Simulation summary

With DFT (PBEsol), we obtain for monoclinic ordered Cs0.5Rb0.5NaCuP [Pm, monoclinic] a bulk modulus of 20 GPa.